Within PBE+U, V<sub>3</sub>Ni<sub>2</sub>SbO<sub>8</sub> (C2, No. 5) is found to have an average volume per atom of 12 Å³ per atom.